thermal ALD of MoSi2 on Mo/Si-terminated tetragonal MoSi2(110) from MoCl5, then SiH4, then H2, doses: 10 Pa for 2 s then 100 Pa for 10 s then 100 Pa for 10 s, with 5 s purges
functional: a mean-field microkinetic model on RPBE//rev-vdW-DF2 (worse than guessing on published processes)
remark: this model missed its lab check; some by-products' volatility is assumed; etching; that may be false, as this functional puts deposition too far uphill; the amount may depend on the film's assumed reach; etching may be this functional's error
net areal density of Mo atoms added per cycle at 400 °C: -0.27 atoms/nm²
net areal density of Si atoms added per cycle at 400 °C: -0.54 atoms/nm²

thermally driven Mo ALD on Mo(111) with a dose of Mo(N(CH3)2)4 followed by a dose of H2, doses: 10 Pa for 2 s then 100 Pa for 10 s, with 5 s purges
functional: a mean-field microkinetic model on optB88-vdW//rev-vdW-DF2 (worse than guessing on published processes)
remark: this model missed its lab check; the model has no sink for the precursor's carbon, so any that stays limits growth; saturation is unsure, as dense layers rebuild the surface; no growth of Mo, with solid C favoured; that may be false, as this functional puts deposition too far uphill
net areal density of Mo atoms added per cycle at 100 °C: 0.028 atoms/nm²
net areal density of Mo atoms added per cycle at 200 °C: 0.072 atoms/nm²

three-pulse thermal ALD process for Mo5Si3 with MoF6 first, Si2Cl6 second and H2 third on Si-terminated Mo5Si3(110), doses: 10 Pa for 2 s then 100 Pa for 10 s then 100 Pa for 10 s, with 5 s purges
functional: a mean-field microkinetic model on RPBE//rev-vdW-DF2 (worse than guessing on published processes)
remark: this model missed its lab check; saturation is unsure, as dense layers rebuild the surface; no growth of Mo5Si3; that may be false, as this functional puts deposition too far uphill; not yet steady
net areal density of Mo atoms added per cycle at 200 °C: 0.00 atoms/nm²
net areal density of Si atoms added per cycle at 200 °C: 0.00 atoms/nm²

Mo2N thermal ALD using Mo(C6H6)2 as the first precursor and N2H4 as the second, on the Mo/N-terminated β-Mo2N(001) substrate, doses: 10 Pa for 2 s then 100 Pa for 10 s, with 5 s purges
functional: a mean-field microkinetic model on rev-vdW-DF2 (worse than guessing on published processes)
remark: this model missed its lab check; the model lacks some of a nitride's states, so a lack of growth may be false; the model has no sink for the precursor's carbon, so any that stays limits growth; saturation is unsure, as dense layers rebuild the surface; no growth of Mo2N, with solid C favoured; that may be false, as this functional puts deposition too far uphill; the lack of growth may be false, as a ligand can't leave in the model
net areal density of Mo atoms added per cycle at 200 °C: 0.00 atoms/nm²
net areal density of N atoms added per cycle at 200 °C: 0.00 atoms/nm²